Formula  Symmetry  Method  Net magnetic moment [μB per atom]
Cu₃Zn₂S₄  Pm, #6  GGA-PBEsol  0.00
ZrCu₂Ge₂  I4/mmm, #139  r²SCAN  0.00